Formula & Symmetry & System & Theory & Remark & Result \\
\hline
Ag4SiGeS6 & Cm & at 2 GPa & GGA-PBEsol & - & volume 20.5 Å^3/atom \\
RaSr$_2$Cd$_6$As$_6$ & P-31m & - & HSE & doubtful: it includes the strain energy of another functional's geometry & formation energy from the elements -0.72 eV/atom \\
Na2MgH4 & I4/mmm & - & AM05 & without LO-TO splitting & highest optical phonon frequency at Γ 1417 cm⁻¹ \\
Ca$_2$Sb$_3$AsP$_2$ & P1 & - & GGA-PBEsol & - & formation energy from the elements -0.43 eV/atom \\
SrPtSb2O6 & R3 & - & r²SCAN & doubtful: it relaxed to a cell whose proportions differ from the given one's by over 8% & formation energy from the elements -1.42 eV/atom \\
TaNb$_4$N$_5$ & R-3m & at 4.5 GPa & r²SCAN & - & unit-cell edge length a 3.106 Å; lattice parameter c 38.01 Å; density ρ 9.765 g/cc; average nearest-neighbor distance 2.186 Å; shortest Ta–X distance (X in the first shell) 2.166 Å; d$_{max}$ from Ta to its first coordination shell 2.166 Å \\
VTiSi$_4$ & F222 & (001) biaxial strain, ε = -3% & r²SCAN & - & N(E) within ~0.2 eV of E$_F$ 0.329 states/eV per atom; strain energy 30.48 meV/atom; direction-averaged in-plane stress σ$_{ip}$ (positive for tension) -13.10 GPa \\
Y$_2$Hf$_2$Co$_3$ & R-3m & - & LDA & - & N(E) within ~0.2 eV of E$_F$ 0.656 states/eV per atom \\
CaBiTe$_2$Br & C2/m & - & GGA-PBEsol & - & formation energy from the elements -1.00 eV/atom \\
beta′-TaRu & - & -1.5% uniaxial deformation along [001] & r²SCAN & - & N(E) within ~0.2 eV of E$_F$ 0.936 states/eV per atom; avg. Fermi velocity v$_F$ 4.960 10⁵ m/s; strain energy 2.919 meV/atom; uniaxial stress σ (positive in tension) -3.683 GPa \\
AgInSe$_2$ & R3m & Pm site ordering, fraction of unlike pairs = 50% & MACE-MPA-0 (machine-learned potential) & - & E − E(R3m ordering) 0.000 meV/atom \\
Ag$_7$In & Fmmm & - & MACE-MPA-0 (machine-learned potential) & - & volume 18.5 Å^3/atom \\
Ti$_6$NO & R-3 & - & GGA-PBEsol & - & volume 13.4 Å^3/atom \\
SrCu2Se2 & C2/c & - & r²SCAN & - & calculated E$_g$ 0.94 eV \\
CoNi2InSb & P-6m2 & -0.75% uniaxial strain along [1-100] & MACE-MPA-0 (machine-learned potential) & - & strain energy 0.351 meV/atom; uniaxial stress σ (positive in tension) -0.972 GPa \\
ScV$_2$ & P6/mmm & (0001) biaxial strain, ε = +3% & optPBE-vdW & - & volume 17.2 Å^3/atom \\